First-principles data

[PBE] magnesium(0001) (R-3m), 20.8 Å thick film (remark: doubtful: it includes the strain energy of another functional's geometry): surface energy per unit area = 0.54 J m⁻²; vs experiment: Mg (P63/mmc): mean surface energy = 0.79 J/m²
[SevenNet-0 (machine-learned potential)] CoNiSi2 (Pmm2), (110) surface, 8.6 Å film: surface energy per unit area = 0.93 J m⁻²
[PBEsol] In (Cmce), (001) surface, 12.6 Å film: surface energy per unit area = 0.48 J m⁻²; vs experiment: In (I4/mmm): mean surface energy = 0.63 J/m² (generally measured just below melting point)
[SevenNet-l3i5 (machine-learned potential)] fcc nickel(111), 14.0 Å thick film: surface energy per unit area = 1.94 J m⁻²; vs experiment: Ni (Fm-3m): mean surface energy = 1.9 J/m² (at high temperature, weighted wire creep)
[MACE-MPA-0 (machine-learned potential)] Ni3Te2(010) (P2_1/m), 5.7 Å thick film: surface energy per unit area = 0.72 J m⁻²
[PBEsol] orthorhombic perovskite strontium hafnate(001) (Pnma), 5.7 Å thick film: surface energy per unit area = 1.23 J m⁻²
[rSCAN] Ga3Al2As5(100) (Imm2), 8.1 Å thick film (remark: doubtful: it includes the strain energy of another functional's geometry): surface energy per unit area = 0.76 J m⁻²
[PBEsol] AlP (R-3m), (0001) surface, 19.7 Å film: surface energy per unit area = 1.54 J m⁻²
[PBEsol] W2Mo(10-10) (P-3m1), 7.7 Å thick film: surface energy per unit area = 3.81 J m⁻²
[PBE] GaAlN2(11-20) (R3m), 6.3 Å thick film (remark: doubtful: it includes the strain energy of another functional's geometry): surface energy per unit area = 2.00 J m⁻²
[PET-OMAD-S (machine-learned potential)] Th2S3-type Ti2O3 (Pnma), (100) surface, 7.9 Å film: surface energy per unit area = 1.64 J m⁻²
[PBE] Na2CuO2(010) (Immm), 4.5 Å thick film: surface energy per unit area = 0.57 J m⁻²
[PET-OMAD-S (machine-learned potential)] Nb2CN (R-3m), (11-20) surface, 9.4 Å film: surface energy per unit area = 2.81 J m⁻²
[rigid-ion Morse (force field)] MgZnO2(010) (Cm), 8.1 Å thick film: surface energy per unit area = 1.27 J m⁻²
[PBEsol] PtSn4(001) (Ccce), 6.4 Å thick film: surface energy per unit area = 0.77 J m⁻²
[Stillinger-Weber (force field)] 2H-zinc sulfide(10-10), 9.8 Å thick film: surface energy per unit area = 1.03 J m⁻²
[PET-OMat-S (machine-learned potential)] In3As2Sb(100) (I-4m2), 6.6 Å thick film: surface energy per unit area = 0.42 J m⁻²
[MACE-MPA-0+D3(BJ) (machine-learned potential)] rutile germanium dioxide(101), 9.7 Å thick film: surface energy per unit area = 1.79 J m⁻²
[MACE-MPA-0 (machine-learned potential)] LuNi4P2(001) (P4_2/mnm), 5.3 Å thick film: surface energy per unit area = 1.81 J m⁻²
[MACE-MPA-0 (machine-learned potential)] tetragonal chromium monoboride(110), 6.1 Å thick film: surface energy per unit area = 3.03 J m⁻²
[r²SCAN] hexagonal iron telluride(11-20), 6.0 Å thick film (remark: doubtful: it includes the strain energy of another functional's geometry): surface energy per unit area = 0.68 J m⁻²
[PBEsol] molybdenum diphosphide(010) (Cmc2_1), 22.3 Å thick film: surface energy per unit area = 1.57 J m⁻²
[LDA] PtNiSi2(100) (Pmn2_1), 3.5 Å thick film (remark: doubtful: it includes the strain energy of another functional's geometry): surface energy per unit area = 2.09 J m⁻²
[LDA] wurtzite InN (P63mc), (11-20) surface, 7.0 Å film: surface energy per unit area = 1.61 J m⁻²
[SevenNet-l3i5 (machine-learned potential)] PtNiGe2(100) (Pmn2_1), 3.6 Å thick film: surface energy per unit area = 0.74 J m⁻²
[r²SCAN] zinc-blende GaN (F-43m), (110) surface, 8.0 Å film (remark: doubtful: it includes the strain energy of another functional's geometry): surface energy per unit area = 1.99 J m⁻²
[PET-MAD-S 1.6 (machine-learned potential)] calcium iodide(001) (Pnnm), 11.4 Å thick film: surface energy per unit area = 0.31 J m⁻²
[PET-OMat-S (machine-learned potential)] orthorhombic rhodium germanide(100), 11.3 Å thick film: surface energy per unit area = 1.82 J m⁻²
[PBE] iron palladium(10-10) (R-3m), 4.7 Å thick film: surface energy per unit area = 1.58 J m⁻²
[PBE] InAl4P2As3 (R3m), (11-20) surface, 6.0 Å film (remark: doubtful: it includes the strain energy of another functional's geometry): surface energy per unit area = 0.72 J m⁻²
[LDA] NbCo2Al(110) (P4/mmm), 7.8 Å thick film (remark: doubtful: it includes the strain energy of another functional's geometry): surface energy per unit area = 2.90 J m⁻²
[SevenNet-0 (machine-learned potential)] rock-salt PbSe (Fm-3m), (110) surface, 6.6 Å film: surface energy per unit area = 0.42 J m⁻²